Formula	Symmetry	System	Theory	Remark	Result
PtPd9Sn2	#123	bismuth atom occupying a tin lattice site (Bi_Sn), 1 in 4	HSE	doubtful: it includes the strain energy of another functional's geometry	substitution energy 1.03 eV
Ti3Si4C7	#160	-	GGA-PBEsol	-	shear modulus (Hill average) 53.79 GPa; Young's modulus (Hill average) 147.8 GPa; elastic constant C11 365.1 GPa; elastic constant C12 116.3 GPa
(10-10)-oriented AuAg2In surface	#164	13.1 Å film	HSE	doubtful: it includes the strain energy of another functional's geometry	surface energy 0.42 J/m2
Ba3Sr4O7	#71	selenium atom occupying an oxygen lattice site (Se_O) (site 4 of 4), 1 in 14	HSE	-	substitution energy 2.17 eV